DFT results

compound, system, theory, result
antipolar orthorhombic (Pbca) HfO2 with Al on 12.5% of the cation sites and compensating vacancies on 3.12% of the O sites, "clamped to the polar phase's (001) plane at +2% biaxial strain, in its own lowest orientation, one quasi-random Hf28Al4O62 cell", r2SCAN+rVV10, average Bader charge of Al 2.59 e; average Bader charge of Hf 2.72 e; average Bader charge of O -1.40 e
"nonpolar Pbcn phase of HfO2 with 3.12% of the cations replaced by Al, 3.12% by Y and 1.56% of the O atoms removed for charge neutrality", "stress-free, one quasi-random Hf30AlYO63 cell", r2SCAN+rVV10, average Bader charge of Al 2.58 e; average Bader charge of Hf 2.73 e; average Bader charge of Y 2.26 e; average Bader charge of O -1.38 e
"AlN, layered hexagonal, buckling suppressed by constraint, cation-site dopants In (4.17%) and Y (4.17%)", "stress-free, one quasi-random Al44In2Y2N48 cell", r2SCAN+rVV10, average Bader charge of Al 2.52 e; average Bader charge of In 1.64 e; average Bader charge of Y 1.96 e; average Bader charge of N -2.46 e
"Al/P co-substituted HfO2 (monoclinic, P21/c) with cation fractions of 3.12% and 3.12%, respectively", "stress-free, one quasi-random Hf30AlPO64 cell", r2SCAN+rVV10, average Bader charge of Al 2.60 e; average Bader charge of Hf 2.72 e; average Bader charge of P 3.85 e; average Bader charge of O -1.38 e